crystal & space group & theory & remark & mixing energy relative to CsSrCl$_3$ and CsBaCl$_3$ in the P4/mbm structure [meV per atom] \\
\hline
Cs$_2$BaSrCl$_6$ & P4/m, No. 83 & DFT (LDA) & doubtful: it includes the strain energy of another functional's geometry & 5.011 \\